Simulation summary

Within r2SCAN+rVV10, an In atom (in CH3In; bonded to C, and to 3 Pt of the surface) of reacted InMe3 (split into CH3In (on Pt) and 2 × CH3 (on Pt)) on bare Pt(111) slab (surface coverage 0.94 nm⁻²) (remark: other products may be lower) is found to have an In–C bond length of 2.14 Å, a shortest In–Pt bond length to the surface of 2.63 Å, a longest In–Pt bond length to the surface of 2.68 Å and a height along the surface normal, measured from the adsorbate-free slab's topmost heavy atom of 2.1 Å. An In atom (in C2H6In; bonded to 2 C, and to 2 Ge of the surface) of the adsorbed product of the step InMe3 → InMe2* + Me* on pristine p(2×2)-reconstructed Ge(100) with buckled dimers (surface coverage 0.78 nm⁻²) was studied in r2SCAN+rVV10 (remark: the product may have lower forms), where its In–C bond length equals 2.17 Å, its shortest In–Ge bond length to the surface equals 2.74 Å, its longest In–Ge bond length to the surface equals 2.95 Å and its height along the surface normal, measured from the adsorbate-free slab's topmost heavy atom equals 1.8 Å.